Task: estimate the r2SCAN result for MnPdNi in No. 12 (at 2.5 GPa).
Answer: longest Mn bond length in the first coordination shell 2.807 Å and ΔV/V -1.559 %

Task: estimate the r2SCAN result for MnFeCo2Ni4 in No. 25 (-4.5% biaxial strain in the (001) plane).
Answer: longest Mn bond length in the first coordination shell 2.583 Å and strain along the (001) plane normal 6.037 %

Q: What does r2SCAN give for Mn2Ir in No. 12 (at 3 GPa)?
A: The longest Mn bond length in the first coordination shell is 2.725 Å and the ΔV/V is -0.912 %.

Q: What does PBEsol give for TaMnIr2 in No. 47 (at 2 GPa) (remark: not the ground state)?
A: The longest Mn bond length in the first coordination shell is 2.738 Å and the ΔV/V is -0.699 %.

Q: What does rev-vdW-DF2 give for MnTe2 in No. 64 (+0.8% biaxial strain in the (001) plane)?
A: The longest Mn bond length in the first coordination shell is 2.673 Å and the strain along the (001) plane normal is -0.924 %.

Q: What does r2SCAN give for Mn4P3 in No. 12 (at 6 GPa)?
A: The longest Mn bond length in the first coordination shell is 2.549 Å and the ΔV/V is -8.103 %.

Task: estimate the PBEsol result for MnFe6Al5 in No. 65 (-3% biaxial strain in the (001) plane).
Answer: longest Mn bond length in the first coordination shell 2.408 Å and strain along the (001) plane normal 3.171 %

Task: estimate the rVV10 result for NbMn2Te6 in No. 12 (+1.6% biaxial strain in the (010) plane).
Answer: longest Mn bond length in the first coordination shell 2.756 Å and strain along the (010) plane normal -0.491 %

Q: What does PBEsol give for Mn2Fe2Pd3 in No. 44 (remark: doubtful)?
A: The longest Mn bond length in the first coordination shell is 2.976 Å.

Q: What does r2SCAN give for CdMnSe2 in No. 8 (+0.8% biaxial strain in the (001) plane)?
A: The longest Mn bond length in the first coordination shell is 2.581 Å and the strain along the (001) plane normal is -0.630 %.

Task: estimate the r2SCAN result for NbMnFe in No. 74.
Answer: longest Mn bond length in the first coordination shell 2.377 Å

Task: estimate the PBEsol result for Mn3Co3Ni2 in No. 71 (+1% biaxial strain in the (100) plane).
Answer: longest Mn bond length in the first coordination shell 2.880 Å and strain along the (100) plane normal -1.433 %

Q: What does PBEsol give for Mn2AlB2 MAB phase (-1% uniaxial strain along [001])?
A: The longest Mn bond length in the first coordination shell is 2.152 Å and the mean transverse strain ε_trans is 0.169 %.

Task: estimate the r²SCAN+rVV10 result for C5Cl3MnO5Sn in P21/c (-1% biaxial strain in the (001) plane).
Answer: longest Mn bond length in the first coordination shell 1.855 Å

Task: estimate the PBEsol result for MnAu5 in Pmmn (+1.2% biaxial strain in the (100) plane).
Answer: longest Mn bond length in the first coordination shell 2.981 Å and strain along the (100) plane normal -1.869 %

Q: What does r2SCAN give for SrMn2N3 in Cmcm (-2.25% biaxial strain in the (010) plane)?
A: The longest Mn bond length in the first coordination shell is 1.917 Å and the strain along the (010) plane normal is 2.577 %.

Q: What does r2SCAN give for CuMnO2 in No. 2?
A: The longest Mn bond length in the first coordination shell is 1.938 Å.